DFT results

When Ru2TiIn [P4/mmm] is calculated with r²SCAN, the electrons per atom (filled shells, In 5p) is 2.1 and the band centre from the Fermi level (filled shells, In 5p) is -3.38 eV.

We ran r²SCAN on YMg$_3$Zn$_8$ [R3m, no. 160] and found that its unscreened plasma energy of free electrons is 4.55 eV, its least unscreened plasma energy over polarisations is 4.27 eV, its lowest plasmon is 12.29 eV, its plasmonic quality −ε1/ε2 at 633 nm is 0.53, its sunlight absorbed by an opaque piece is 26 % and its daylight through a 10 nm film is 13 %.

When Ti4Ir2O [Fd-3m] is calculated with r²SCAN, the volume is 14.0 Å³ per atom.

We ran r²SCAN on LaNi$_2$Zn$_3$ [P6/mmm, no. 191] and found that its energy of formation is -0.35 eV per atom.

We ran HSE on NaAg$_2$TaS$_4$ [I-42m, no. 121] and found that its theoretical least direct gap is 2.38 eV, its theoretical band gap with spin-orbit coupling is 2.11 eV and its theoretical least direct gap with spin-orbit coupling is 2.32 eV.

When SrCuSbSe$_3$ [P2$_1$/m, no. 11] is calculated with r2SCAN+rVV10, the bulk over shear modulus is 1.86, the longitudinal sound speed is 3.87 km/s, the transverse sound speed is 2.16 km/s, the mean sound speed is 2.41 km/s, the Debye temperature is 244 K and the minimum lattice thermal conductivity is 0.53 W/(m K).

We ran r²SCAN on Sr2MgZn4Sn3 [P-4m2] and found that its volume is 23.7 Å³ per atom.

When C$_2$H$_2$Cu$_3$I$_2$N$_3$ [P2/c, no. 13] is calculated with r2SCAN+rVV10 shifted to the HSE06 gap, the refractive index at long wavelengths is 2.09, the electronic permittivity is 4.36, the refractive index at 589 nm is 2.17, the birefringence at long wavelengths is 0.125, the birefringence at 589 nm is 0.137 and the Abbe number is 19.